r2SCAN ΔSCF on HSE06 geometries gives an Al atom (bonded to 4 O at 1.74 to 1.85 Å; 3.3 Å from the defect's centre; 4.8 Å into the amorphous Al2O3 from the interface at the Ga face (0001) of Al0.25Ga0.75N) at interstitial H (charge +1; 4.9 Å into the amorphous Al2O3 from the interface at the N face (000-1) of Al0.25Ga0.75N) in a stack of Al2O3 on (0001)-oriented Al0.25Ga0.75N (remark: atoms' shifts narrowly missed their lab check; one small model of the interface; the glass has partly ordered; the frozen core made Al's shifts 12% off in test molecules) a change in the same atom's Al 2p binding energy on introducing the defect of 0.38 eV.

r2SCAN with semicore states gives an O atom (bonded to 2 In and 1 Ga at 1.83 to 2.10 Å) in amorphous In-Ga-O with In:Ga = 3:1 (defect-free, melt-quenched sample 7) (remark: such values missed their lab check; a learned potential made the glass) a ¹⁷O QCC (C_Q) of 5.04 MHz.

r2SCAN+rVV10 on r2SCAN geometries predicts that interstitial La in amorphous GeO2 (+3 charge state, Fermi level at the middle of the gap, averaged over supercells using the most stable site in each) (remark: not checked against measurements; a learned potential made the glass) has a heat of solution relative to bulk La of -5.82 eV and a solution energy relative to an isolated La atom of -10.03 eV.

DFT (r2SCAN) predicts that Sn-substituted GaAs (F-43m, As-site dopant fraction 6.25%, dopant concentration 1.4×10²¹ cm⁻³) (neutral dopants on a regular lattice, r2SCAN cell of the dopant-free crystal, SOC off) (remark: not checked against measurements) has a rigid-band Fermi energy measured downward from the valence band edge of the dopant-free host at matched hole density of 0.348 eV and a density of states at E_F with the host bands unperturbed and E_F shifted to give the same hole concentration of 6.4e+21 per eV per cm³.